| formula | symmetry | case | functional | density of states within about 0.4 eV of the Fermi level [states/eV per atom] |
|---|---|---|---|---|
| TiIr5 | Cmmm, no. 65 | neutral vacant Ti site, 36 atoms per supercell | r2SCAN | 0.831 |